First-principles data

Formula & Symmetry & System & Functional & Remark & Result \\
\hline
α-cristobalite SiO2(101) with 4.9 single silanols per nm² & - & etch step (*O)3TiF + HF(g) → (*O)2TiF2···*OH (HF adding across the Ti-O back bond; Ti in place of the reacting Si atom), 1.63 nm² cell & r²SCAN+rVV10 & this method missed its lab check on barriers & ΔE‡ relative to the adsorbed reactants 0.32 eV; TS energy relative to isolated reactants -0.19 eV; ΔE‡_rev 0.43 eV; overall activation energy (maximum energy increase from any state to any subsequent state) 0.32 eV \\
YNi2B2C (yttrium nickel borocarbide) & I4/mmm & relaxed using the r2SCAN functional & r2SCAN & - & product of bulk resistivity and electron mean free path for current along a, with constant mean free path 9.31 ×10⁻¹⁶ Ω m²; resistivity–mean free path product for transport along c, constant-λ approximation 11.2 ×10⁻¹⁶ Ω m²; resistivity × mean free path (constant MFP, based on direction-averaged conductivity) 9.87 ×10⁻¹⁶ Ω m² \\
gaseous HfH3(SH) & - & name: trihydrido(sulfanyl)hafnium & CCSD(T)//ωB97X-D3(BJ) & not checked against measurements & vertical IE 10.53 eV; adiabatic IP (cation undergoes rearrangement) 8.87 eV; vertical electron affinity 0.36 eV; adiabatic electron affinity 0.74 eV; first VDE of the corresponding monoanion 1.04 eV \\
amorphous indium gallium zinc oxide with an atomic ratio of In:Ga:Zn = 4:2:3 & - & O atom (bonded to 2 In and 2 Zn; 3.70 Å from the defect) at an O vacancy holding two H (charge 0; as two H on metals; the missing O was bonded to 3 In and 1 Zn; nearest metals Zn at 2.1 Å, In at 2.2 Å, In at 2.3 Å, In at 2.5 Å and Zn at 3.1 Å) & HSE06 on r²SCAN geometries & such values missed their lab check; a learned potential made the glass & nuclear quadrupole coupling constant C_Q of ¹⁷O 3.40 MHz \\
nucleophilic cleavage by F⁻ of the Si–N bond in the Si(OH)3-NHSiH3 cluster model of Si3N4 in aqueous media & - & associative pathway, 3 additional explicit waters, etchant concentration 1 mol/L & B3LYP-D4/C-PCM & this method missed its lab check; ωB97M-V's Si-N barriers are far below those from measured etch rates & Gibbs free energy increase at 25 °C between the two points that define the ωB97M-V barrier 76.5 kJ/mol \\
gas-phase dissociative ionization e⁻ + SiMeF3 → SiF3⁺ + CH3 + 2 e⁻ & - & - & r²SCAN-D4//ωB97X-D3(BJ) & not checked against measurements & thermochemical threshold E_th(0 K) 13.30 eV \\
gas-phase dissociation SiH2(OMe)⁺ → SiH(OMe) + H⁺ & - & - & ωB97M-V//ωB97X-D3(BJ) & not checked against measurements & energy of dissociation at 0 K 8.73 eV \\
fluorinated α-Al2O3(0001), θ(F) = 15.3 nm⁻² & - & ligand transfer F* + NbCl5 → Cl* + NbFCl4, which hands Cl to a top Al atom (originally bonded to 3 O and 3 F), 1.37 nm² surface cell & rev-vdW-DF2//r²SCAN+rVV10 & not checked against measurements; a surface atom is also pulled from its site; the product has a lower form & reaction energy at infinite separation of both reactants and products 2.28 eV \\
the reaction RhF6* + H* → RhF5* + HF* on Al/Rh-terminated RhAl(110) & - & - & r²SCAN+rVV10//rev-vdW-DF2 & this method puts whole depositions too far uphill & reaction energy at infinite separation of the adsorbed species -2.26 eV \\
ion-pair process e⁻ + ZrCl3(NSi2H6)(g) → ZrCl3⁻(g) + NSi2H6⁺(g, rearranged) + e⁻ & - & - & ωB97M-V//ωB97X-D3(BJ) & not checked against measurements; a ground state's spin is unsure & thermochemical threshold E_th(0 K) 8.91 eV \\
Al0.67Sc0.33N constrained to the flat-layered hexagonal structure and containing 6.25% Mg on a cation basis plus compensating V_N on 2.08% of the N sublattice & - & zero stress, one Al29Sc16Mg3N47 special quasirandom structure (SQS) & HSE06 on r²SCAN+rVV10 geometries & this method missed its lab check & theoretical band gap (counting any defect levels) 1.22 eV \\
the reaction CHNH2* → CHNH* + H* on Al-terminated θ-CuAl2(001) & - & - & rev-vdW-DF2 & this method missed its lab check & E_TS − E_IS, with the adsorbed reactant as initial state 1.35 eV \\
electron-induced heterolytic cleavage MoO2FCl → MoO2F⁺ + Cl⁻ in the gas phase & - & - & B2GP-PLYP-D3(BJ)//ωB97X-D3(BJ) & not checked against measurements & thermochemical threshold E_th(0 K) 10.18 eV \\
Mo(110) clean surface & - & reaction AlCl3 → AlCl2* + Cl* (dissociative adsorption), 1.12 nm² surface cell & rev-vdW-DF2//r²SCAN+rVV10 & not checked against measurements; other bonds change too & product energy referenced to the separated reactants -3.55 eV \\
bare Ru(0001) & - & B atom (bonded to 3 Cl, and to 3 Ru of the surface) of intact adsorbed BCl3, coverage 0.99 per nm² & r²SCAN+rVV10 & at best metastable, as a reacted form is lower & bond distance R(B–Cl) 1.91 Å; shortest adsorbate–surface B–Ru distance 2.34 Å; B-Ru bond length to surface (max) 2.35 Å; Δz above the uppermost heavy atom of the adsorbate-free surface 1.8 Å \\
SiH4 adsorbed on a free monolayer of MoS2, with one top S in 16 missing & - & coverage 0.72 per nm², intact & r²SCAN+rVV10 & not checked against measurements & E_slab+ads − E_slab − E_ads,free -0.18 eV \\
monoclinic (P21/c) ZrO2 & - & clamped to the polar phase's (011) plane at +2% biaxial strain, in its own lowest orientation & LDA & not checked against measurements & smallest pseudocubic lattice constant 4.897 Å; middle pseudocubic lattice parameter 4.991 Å; longest edge of the pseudocubic cell 5.318 Å \\
surface reaction CH3CH(CH3)NC(CH3)NC(CH2)CH3_ads → CH3CH(CH3)NC(CH3)NC(CH)CH3_ads + H_ads on CoSi(100), Co/Si termination & - & - & RPBE//rev-vdW-DF2 & not checked against measurements & reaction energy at infinite separation of the adsorbed species 1.47 eV \\
adsorbed CF3COOH on a-Si2N2O with coverages of 1.7 nm⁻² NH2, 3.4 nm⁻² OH and 3.4 nm⁻² NH & - & coverage 0.85 × 10¹⁴ cm⁻², molecular state & r²SCAN+rVV10 & one small patch, and a learned potential made the glass; the surface is metastable, as it has a lower form; at best metastable, as a reacted form is lower in r2SCAN+rVV10 & shortest O-H···O hydrogen bond length, from the adsorbate's H to the acceptor 1.58 Å; largest O-H bond length change upon adsorption 0.046 Å; largest C-O bond length change upon adsorption -0.036 Å; largest C-F bond length change upon adsorption 0.009 Å \\
a free-standing (100) film of 4 cation layers cut from monoclinic (P21/c) HfO2 & - & bare & HSE06 on r²SCAN+rVV10 geometries & not checked against measurements & surface energy γ (mean of both faces) 1.82 J m⁻²; energy above the bulk monoclinic (P21/c) polymorph 771.0 meV per cation; absolute value of the vacuum-level discontinuity across the film 0.00 eV \\
amorphous indium gallium zinc oxide with an atomic ratio of In:Ga:Zn = 1:4:1 & - & Ga atom (neighbours O at 1.81, 1.83 and 1.88 Å; nearest metal Zn at 2.88 Å; 1.75 Å from the defect) with the most spin in its sphere at an O vacancy holding one H (charge 0; as H on metal; the missing O was bonded to 1 In, 1 Ga and 1 Zn; nearest metals Ga at 1.7 Å, In at 1.8 Å, Zn at 2.1 Å, Ga at 3.5 Å and Zn at 3.6 Å) & r2SCAN & not checked against measurements; a learned potential made the glass; it may ionize in a larger cell; this method's Ga and In couplings were 30 to 70% too small in two measured radicals; the isotropic part lacks core polarization; this form is never the stable one in HSE06 & A_iso(⁶⁹Ga) 1175 MHz; principal ⁶⁹Ga hyperfine coupling constant of smallest magnitude 1124 MHz; principal ⁶⁹Ga hyperfine coupling constant of intermediate magnitude 1126 MHz; gallium-69 principal hyperfine parameter A of largest magnitude 1276 MHz \\
Mo(NMe2)4 adsorbed on amorphous Si3N4 with 4.3 NH2 and 4.3 NH per nm² & - & coverage 0.86 per nm², intact & r²SCAN+rVV10 & partly dissociated, with a bond stretched by over 18%; one small patch, and a learned potential made the glass; the surface is metastable, as it has a lower form; a bond of the surface opens & surface preparation energy (distortion to the adsorption geometry) 2.72 eV; distortion energy of the adsorbate, E_dist,ads 1.76 eV; interaction energy of the deformed adsorbate and surface -5.75 eV; adsorption energy contribution from nonlocal vdW correlation -0.84 eV \\
antipolar orthorhombic (Pbca) HfO2 with Ca on 3.12% of the cation sites and compensating vacancies on 1.56% of the O sites & - & stress-free, one quasi-random Hf31CaO63 cell & LDA & not checked against measurements & smallest pseudocubic lattice constant 4.952 Å; middle pseudocubic lattice parameter 5.022 Å; longest edge of the pseudocubic cell 5.182 Å \\
SiCl3* dissociation to SiCl2* + Cl* at the (111) surface of copper & - & - & rev-vdW-DF2 & not checked against measurements & reaction energy at infinite separation of the adsorbed species -0.06 eV \\
InGaZnO4 (IGZO) & P2/m & Zn-on-Ga antisite (Zn_Ga), Ga and Zn ordered in rows, charge -1, atom: Ga with 5 O at 1.86 to 2.02 Å, 3.1 Å from the defect & r2SCAN & - & net Bader charge on Ga in the ground state 1.93 e; shift in the QTAIM atomic charge of Ga from its value in the defect-free crystal 0.00 e \\
isolated neutral K–Pb atom pair & - & lowest state found, E(AB) − E(A) − E(B) & scalar-relativistic LDA & not checked against measurements & interaction energy ΔE_int at 0.3 Å 8935.4 eV; interaction energy ΔE_int at 0.35 Å 6021.9 eV; interaction energy ΔE_int at 0.4 Å 4168.8 eV; interaction energy ΔE_int at 0.45 Å 2960.5 eV; interaction energy ΔE_int at 0.5 Å 2163.1 eV; interaction energy ΔE_int at 0.6 Å 1234.6 eV \\
gas-phase dissociative ionization e⁻ + RuMe3 → RuMe2 + CH3⁺ + 2 e⁻ & - & - & B2GP-PLYP-D3(BJ)//ωB97X-D3(BJ) & not checked against measurements & thermochemical threshold E_th(0 K) 12.24 eV \\
α-B & R-3m & - & RPBE & - & relaxed volume difference with respect to the rev-vdW-DF2 value 2.2 % \\
copper interstitial in amorphous InGaZnO4 & - & q = +2, midgap Fermi level, mean over the most stable site in each supercell & DD-PBE0 on r²SCAN geometries & not checked against measurements; a learned potential made the glass & formation energy with μ_Cu set to the energy of an isolated Cu atom -4.69 eV \\
an isolated pair of neutral Mo and Bi atoms & - & lowest electronic state found, positive if the Bi end is positive & scalar-relativistic r²SCAN & - & permanent dipole moment (PDM) at R = 1.5 Å 0.26 D; permanent dipole moment (PDM) at R = 1.6 Å -0.13 D; permanent dipole moment (PDM) at R = 1.8 Å -1.76 D; permanent dipole moment (PDM) at R = 2 Å -2.31 D; permanent dipole moment (PDM) at R = 2.2 Å -2.62 D; permanent dipole moment (PDM) at R = 2.4 Å -2.75 D \\
NiSi2 (nickel disilicide) & Fm-3m & O hopping between interstitial positions, path: the lowest for long-range travel & PBEsol & not checked against measurements & migration barrier E_m 0.74 eV; migration volume (positive if pressure raises the barrier) -2.7 Å^3; strain derivative of the migration barrier for biaxial strain in the (001) plane (tensile positive), minimum over orientations -9 meV/%; highest slope of migration energy vs. tensile biaxial strain in the (001) plane among hop orientations 27 meV/%; (∂E_m/∂ε)_min over orientations, uniaxial stress along [100], tension positive -3 meV/%; max. dE_m/dε over orientations (uniaxial stress ∥ [100], tensile ε > 0) 18 meV/% \\
isolated neutral Se–Br atom pair & - & lowest state found, head-on (180° c.m. scattering), c.m. energies & scalar-relativistic r²SCAN & not checked against measurements & internuclear separation at closest approach for E = 1000 eV 0.613 Å; internuclear separation at closest approach for E = 3000 eV 0.4271 Å \\